GGA-PBE gives the (100) surface of PtPdSi2 [Pmn21] (7.1 Å film) (remark: doubtful: it includes the strain energy of another functional's geometry) a γ_surf of 1.6 J/m². PBEsol+D3(BJ) gives a sheet of CdI2-type MgBr2 [P-3m1] (1 layer) an E_vac − E_VBM of 7.1 eV.